First-principles data

## R-Nb2O5 [C2/m], (100) surface, 6.5 Å film
DFT (PBE) results
electron affinity (EA): 3.88 eV
experimental value: Nb2O5 (phase not stated): electron affinity = 4.25 eV

## MgCd3Zn4O8 [P3m1], neutral missing cadmium atom, 32-atom supercell, referenced to the pure elements
PET-OMat-S+D3(BJ) (machine-learned potential) results
E_f: 4.78 eV

## InGaS3 [C2/m], (110) surface, 11.0 Å film
DFT (PBEsol) results
surface formation energy: 0.65 J m⁻²

## Nb2MoCN2 [P-6m2], (11-20) surface, 7.4 Å thick film
DFT (PBE) results
surface formation energy: 2.57 J m⁻²